According to r²SCAN+rVV10, NiPtS2 (space group Pmc21) has a cell volume per atom of 15.6 Å3/atom.